Simulation summary

Calculations on a surface Ti atom (bonded to 6 N; 3.6 Å below the surface's top heavy atom; one of 12 alike) of TiN(111) with a complete O monolayer at the would-be N positions and 1/3 ML of H bound to O with r²SCAN ΔSCF on r²SCAN+rVV10 geometries (remark: its lab check passed, but had no case like this; an idealized termination; its calibration, in a metal, may not carry over) yield a Ti 2p3/2 core-electron binding energy (CEBE) from EF on a scale anchored to one measured line of 454.60 eV.